[PBEsol on HSE06 geometries] alpha-Al2O3 [R-3c], C on O's site next to Ga on Al's site, charge -1, spin 1/2, about C1 symmetry, nucleus: Al with 5 O at 1.88 to 2.05 Å and 1 C at 1.89 Å, 1.89 Å from the atom with the most spin (remark: the isotropic part lacks core polarization): isotropic ²⁷Al hyperfine coupling a = -17.7 MHz, axial ²⁷Al hyperfine coupling b (A∥ = a + 2b) = 2.72 MHz
[r²SCAN on HSE06 geometries] wurtzite aluminium nitride, Ge(Al)–N(i) center, charge +1, spin 1/2, about Cs symmetry, nucleus: Al with 5 N at 1.91 to 2.22 Å, 3.22 Å from the atom with the most spin (remark: the isotropic part lacks core polarization): isotropic ²⁷Al hyperfine coupling a = -6.02 MHz, axial ²⁷Al hyperfine coupling b (A∥ = a + 2b) = 0.25 MHz